Calculated properties

According to rVV10, TeSePtS6 (No. 8) (remark: doubtful: the cell and its end members may not have kept one structure) has a ΔE_mix vs. C2/m Te2PtS6 and C2/m Se2PtS6 of 6.547 meV/atom.